First-principles data

harmonic transition-state theory on optB88-vdW//rev-vdW-DF2 gives the reaction Al(Me-amd)(CH3)2* → Al(Me-amd)(CH3)* + CH3* on Ru(10-11) (Me-amd: N,N'-dimethylacetamidinate) (remark: the same calculation in rev-vdW-DF2 missed its lab check on barriers; the saddle is mainly another motion than the bond's breaking) a log10 of the forward rate constant in s⁻¹ at 200 °C of 12.0, a log10 of the forward rate constant in s⁻¹ at 300 °C of 12.1, a log10 of the forward rate constant in s⁻¹ at 400 °C of 12.1, a log10 of the reverse rate constant in s⁻¹ at 300 °C, per site at unit coverages of 4.1 and a log10 of the reactive sticking coefficient at 300 °C of 0.0. harmonic transition-state theory on optB88-vdW//rev-vdW-DF2 gives the reaction Cu(CH3)* + H* → Cu* + CH4* on Cu(111) (remark: the same calculation in rev-vdW-DF2 missed its lab check on barriers; the saddle is only one stage's, and another may be higher; DFT didn't follow the whole path) a log10 of the forward rate constant in s⁻¹ at 200 °C, per site at unit coverages of 5.0, a log10 of the forward rate constant in s⁻¹ at 300 °C, per site at unit coverages of 6.5, a log10 of the forward rate constant in s⁻¹ at 400 °C, per site at unit coverages of 7.5 and a log10 of the reverse rate constant in s⁻¹ at 300 °C, per site at unit coverages of 0.4. harmonic transition-state theory on r²SCAN+rVV10//rev-vdW-DF2 gives the reaction of adsorbed hfac with adsorbed N₂H₄ to give adsorbed Hhfac and adsorbed NH₂NH on Ir(211) (Hhfac: hexafluoroacetylacetone (enol), hfac: hexafluoroacetylacetonate) (remark: the same calculation in rev-vdW-DF2 missed its lab check on barriers) a log10 of the forward rate constant in s⁻¹ at 200 °C, per site at unit coverages of 7.1, a log10 of the forward rate constant in s⁻¹ at 300 °C, per site at unit coverages of 8.1, a log10 of the forward rate constant in s⁻¹ at 400 °C, per site at unit coverages of 8.7 and a log10 of the reverse rate constant in s⁻¹ at 300 °C, per site at unit coverages of 7.1. harmonic transition-state theory on optB88-vdW//rev-vdW-DF2 predicts that the reaction cyclo[C(CH2CH3)CHCH(O)CHCHCH]* + O* → cyclo[C(CHCH3)CHCH(O)CHCHCH]* + OH* on Mo(111) (remark: the same calculation in rev-vdW-DF2 missed its lab check on barriers) has a log10 of the forward rate constant in s⁻¹ at 200 °C, per site at unit coverages of 6.2, a log10 of the forward rate constant in s⁻¹ at 300 °C, per site at unit coverages of 7.4, a log10 of the forward rate constant in s⁻¹ at 400 °C, per site at unit coverages of 8.2 and a log10 of the reverse rate constant in s⁻¹ at 300 °C, per site at unit coverages of 9.1. harmonic transition-state theory on rev-vdW-DF2 predicts that the surface reaction Al(CH₃)₂(ads) + RhF₆(ads) → Al(CH₃)₂F(ads) + RhF₅(ads) on Rh(111) (remark: this method missed its lab check on barriers; the saddle is only one stage's, and another may be higher; a lower minimum lies just before the saddle; DFT didn't follow the whole path) has a log10 of the forward rate constant in s⁻¹ at 200 °C, per site at unit coverages of 13.0, a log10 of the forward rate constant in s⁻¹ at 300 °C, per site at unit coverages of 13.0 and a log10 of the forward rate constant in s⁻¹ at 400 °C, per site at unit coverages of 13.0. harmonic transition-state theory on rev-vdW-DF2 predicts that the reaction Mo(Cp)* + H* → Mo* + CpH* on Si-terminated tetragonal MoSi2(112) (remark: this method missed its lab check on barriers; the saddle is only one stage's, and another may be higher; a much lower path may exist; DFT didn't follow the whole path) has a log10 of the forward rate constant in s⁻¹ at 200 °C, per site at unit coverages of -17.3, a log10 of the forward rate constant in s⁻¹ at 300 °C, per site at unit coverages of -12.1, a log10 of the forward rate constant in s⁻¹ at 400 °C, per site at unit coverages of -8.4 and a log10 of the reverse rate constant in s⁻¹ at 300 °C, per site at unit coverages of 7.3. harmonic transition-state theory on r²SCAN+rVV10//rev-vdW-DF2 gives the reaction SiH2OC(CH3)(CHC(CH3)(O))* → acac* + SiH2* on Ni/Si-terminated NiSi(010) (axes b < a < c) (acac: acetylacetonate) (remark: the same calculation in rev-vdW-DF2 missed its lab check on barriers) a log10 of the forward rate constant in s⁻¹ at 200 °C of 11.6, a log10 of the forward rate constant in s⁻¹ at 300 °C of 11.8, a log10 of the forward rate constant in s⁻¹ at 400 °C of 12.0 and a log10 of the reverse rate constant in s⁻¹ at 300 °C, per site at unit coverages of 5.9. harmonic transition-state theory on rev-vdW-DF2 gives the reaction cyclo[C(CC)CCHCHCH]* → cyclo[CCCHCHCH]* + C2* on Al/Ir-terminated IrAl(110) (remark: this method missed its lab check on barriers; a much lower path may exist) a log10 of the forward rate constant in s⁻¹ at 200 °C of -4.1, a log10 of the forward rate constant in s⁻¹ at 300 °C of -1.0, a log10 of the forward rate constant in s⁻¹ at 400 °C of 1.1 and a log10 of the reverse rate constant in s⁻¹ at 300 °C, per site at unit coverages of 1.0. harmonic transition-state theory on rev-vdW-DF2 predicts that the reaction TiF* → Ti* + F* on Si-terminated C54-TiSi2(111) precovered with 8.8 Si per nm² (1.36 nm² cell) (remark: this method missed its lab check on clean surfaces' barriers; the surface itself rearranges; no saddle was found on the path) has a log10 of the forward rate constant in s⁻¹ at 200 °C of 3.1, a log10 of the forward rate constant in s⁻¹ at 300 °C of 4.8, a log10 of the forward rate constant in s⁻¹ at 400 °C of 6.1 and a log10 of the reverse rate constant in s⁻¹ at 300 °C, per site at unit coverages of 11.5. harmonic transition-state theory on r²SCAN+rVV10//rev-vdW-DF2 predicts that the dissociation step MoO(HCl)(NH)Cl₂(ad) → MoO(NH)Cl₂(ad) + HCl(ad) on β-Mo₂N(001) with mixed Mo/N termination (remark: the same calculation in rev-vdW-DF2 missed its lab check on barriers; only an estimate, as no saddle converged) has a log10 of the forward rate constant in s⁻¹ at 200 °C of 9.8, a log10 of the forward rate constant in s⁻¹ at 300 °C of 10.3 and a log10 of the forward rate constant in s⁻¹ at 400 °C of 10.7. harmonic transition-state theory on RPBE//rev-vdW-DF2 gives the reaction AlH3(N(CH3)3)* → AlH3* + N(CH3)3* on Al/Ni-terminated NiAl(110) precovered with 4.3 CO per nm² (0.94 nm² cell) (remark: may be too fast, as any rise to the separated fragments isn't counted) a log10 of the forward rate constant in s⁻¹ at 200 °C of 6.5, a log10 of the forward rate constant in s⁻¹ at 300 °C of 7.8, a log10 of the forward rate constant in s⁻¹ at 400 °C of 8.7 and a log10 γ (reaction probability per gas-phase collision with the surface, no blocking by the layer, 300 °C) of -3.1. harmonic transition-state theory on rev-vdW-DF2 gives the CH₃CH(CH₃)NCHCHO* + O* → CH₃CH(CH₃)NCHCO* + OH* step on the (111) surface of Ni (remark: this method missed its lab check on barriers) a log10 of the forward rate constant in s⁻¹ at 200 °C, per site at unit coverages of 2.1, a log10 of the forward rate constant in s⁻¹ at 300 °C, per site at unit coverages of 4.0, a log10 of the forward rate constant in s⁻¹ at 400 °C, per site at unit coverages of 5.4 and a log10 of the reverse rate constant in s⁻¹ at 300 °C, per site at unit coverages of 3.3. harmonic transition-state theory on RPBE//rev-vdW-DF2 gives decomposition of adsorbed CCHCHCCHC to adsorbed CCHCHC and adsorbed CHC on the Co(0001) surface (remark: the saddle has no imaginary mode on a rigid slab; the barrier may be too low, as DFT didn't follow the whole path) a log10 of the forward rate constant in s⁻¹ at 200 °C of 3.0, a log10 of the forward rate constant in s⁻¹ at 300 °C of 4.9, a log10 of the forward rate constant in s⁻¹ at 400 °C of 6.2 and a log10 of the reverse rate constant in s⁻¹ at 300 °C, per site at unit coverages of 4.1. harmonic transition-state theory on rev-vdW-DF2 gives Al-to-Ta transfer of CH₃CH(CH₂)CH₃ on Al-terminated Al₃Ta(110) (Al(CH₃CH(CH₂)CH₃)3Cl* + Ta(CH₃)₃Cl* → Al(CH₃CH(CH₂)CH₃)2Cl* + Ta(CH₃CH(CH₂)CH₃)(CH₃)₃Cl*) (remark: this method missed its lab check on barriers) a log10 of the forward rate constant in s⁻¹ at 200 °C, per site at unit coverages of -15.5, a log10 of the forward rate constant in s⁻¹ at 300 °C, per site at unit coverages of -10.7 and a log10 of the forward rate constant in s⁻¹ at 400 °C, per site at unit coverages of -7.4. harmonic transition-state theory on RPBE//rev-vdW-DF2 predicts that the reaction CH3C(O)CHC(CH2)O* → CH3C(CH)O* + CH2CO* on Si-terminated MnP-type RhSi(011) (axes b < a < c) has a log10 of the forward rate constant in s⁻¹ at 200 °C of 0.1, a log10 of the forward rate constant in s⁻¹ at 300 °C of 2.3, a log10 of the forward rate constant in s⁻¹ at 400 °C of 3.8 and a log10 of the reverse rate constant in s⁻¹ at 300 °C, per site at unit coverages of 4.0. harmonic transition-state theory on optB88-vdW//rev-vdW-DF2 gives the decomposition Al(CH₃)Br₂* → Al(CH₃)Br* + Br* over Al-terminated γ-TiAl(110) (remark: the same calculation in rev-vdW-DF2 missed its lab check on barriers) a log10 of the forward rate constant in s⁻¹ at 200 °C of 11.4, a log10 of the forward rate constant in s⁻¹ at 300 °C of 11.6, a log10 of the forward rate constant in s⁻¹ at 400 °C of 11.8, a log10 of the reverse rate constant in s⁻¹ at 300 °C, per site at unit coverages of 12.1 and a log10 of the reactive sticking coefficient at 300 °C of 0.0. harmonic transition-state theory on r²SCAN+rVV10//rev-vdW-DF2 predicts that the reaction Ta(NH)I2* → Ta(HI)NI* on N-terminated ε-TaN(10-11) (remark: the same calculation in rev-vdW-DF2 missed its lab check on barriers) has a log10 of the forward rate constant in s⁻¹ at 200 °C of -15.3, a log10 of the forward rate constant in s⁻¹ at 300 °C of -10.2, a log10 of the forward rate constant in s⁻¹ at 400 °C of -6.7 and a log10 of the reverse rate constant in s⁻¹ at 300 °C of 7.0. harmonic transition-state theory on optB88-vdW//rev-vdW-DF2 predicts that CH₂NC* → CH₂* + CN* over the Si-terminated (011) facet of IrSi (b < a < c) (remark: the same calculation in rev-vdW-DF2 missed its lab check on barriers) has a log10 of the forward rate constant in s⁻¹ at 200 °C of -0.6, a log10 of the forward rate constant in s⁻¹ at 300 °C of 2.1, a log10 of the forward rate constant in s⁻¹ at 400 °C of 4.0 and a log10 of the reverse rate constant in s⁻¹ at 300 °C, per site at unit coverages of 3.9. harmonic transition-state theory on rev-vdW-DF2 gives the reaction Al(CH3CH(CH2)CH3)2F* → Al(CH3CH(CH2)CH3)2* + F* on Al/Rh-terminated RhAl(110) (remark: this method missed its lab check on barriers) a log10 of the forward rate constant in s⁻¹ at 200 °C of 4.3, a log10 of the forward rate constant in s⁻¹ at 300 °C of 5.9, a log10 of the forward rate constant in s⁻¹ at 400 °C of 7.1, a log10 of the reverse rate constant in s⁻¹ at 300 °C, per site at unit coverages of 9.8 and a log10 of the reactive sticking coefficient at 300 °C of 0.0. harmonic transition-state theory on optB88-vdW//rev-vdW-DF2 predicts that the reaction Ti(N(CH3)2)Cl* → TiCl* + N(CH3)2* on Al-terminated Al3Ti(110) (remark: the same calculation in rev-vdW-DF2 missed its lab check on barriers; the program warned about an electronic state) has a log10 of the forward rate constant in s⁻¹ at 200 °C of 2.3, a log10 of the forward rate constant in s⁻¹ at 300 °C of 4.1, a log10 of the forward rate constant in s⁻¹ at 400 °C of 5.3 and a log10 of the reverse rate constant in s⁻¹ at 300 °C, per site at unit coverages of 8.3. harmonic transition-state theory on optB88-vdW//rev-vdW-DF2 gives the decomposition of surface-bound C₂H₅ to surface-bound CH₃ and CH₂ on silicon-terminated Mo₅Si₃(110) (remark: the same calculation in rev-vdW-DF2 missed its lab check on barriers) a log10 of the forward rate constant in s⁻¹ at 200 °C of -10.2, a log10 of the forward rate constant in s⁻¹ at 300 °C of -6.2, a log10 of the forward rate constant in s⁻¹ at 400 °C of -3.4 and a log10 of the reverse rate constant in s⁻¹ at 300 °C, per site at unit coverages of -6.2. harmonic transition-state theory on RPBE//rev-vdW-DF2 gives the decomposition of surface-bound SiF₂N(CH₃)₂ to surface-bound N(CH₃)₂ and SiF₂ on silicon-terminated Mo₃Si(110) a log10 of the forward rate constant in s⁻¹ at 200 °C of 5.0, a log10 of the forward rate constant in s⁻¹ at 300 °C of 6.5, a log10 of the forward rate constant in s⁻¹ at 400 °C of 7.6 and a log10 of the reverse rate constant in s⁻¹ at 300 °C, per site at unit coverages of 10.8. harmonic transition-state theory on optB88-vdW//rev-vdW-DF2 gives the reaction CpH* → (Cp)* + H* on Ni-terminated δ-Ni2Si(100) (axes b < a < c) (remark: the same calculation in rev-vdW-DF2 missed its lab check on barriers) a log10 of the forward rate constant in s⁻¹ at 200 °C of 2.6, a log10 of the forward rate constant in s⁻¹ at 300 °C of 4.5, a log10 of the forward rate constant in s⁻¹ at 400 °C of 5.8, a log10 of the reverse rate constant in s⁻¹ at 300 °C, per site at unit coverages of 5.9 and a log10 of the reactive sticking coefficient at 300 °C of 0.0. harmonic transition-state theory on optB88-vdW//rev-vdW-DF2 gives the reaction Pt(acac)* → Pt* + acac* on Si-terminated PtSi(011) (axes b < a < c) (acac: acetylacetonate) (remark: the same calculation in rev-vdW-DF2 missed its lab check on barriers) a log10 of the forward rate constant in s⁻¹ at 200 °C of 8.0, a log10 of the forward rate constant in s⁻¹ at 300 °C of 8.9, a log10 of the forward rate constant in s⁻¹ at 400 °C of 9.6 and a log10 of the reverse rate constant in s⁻¹ at 300 °C, per site at unit coverages of 10.9.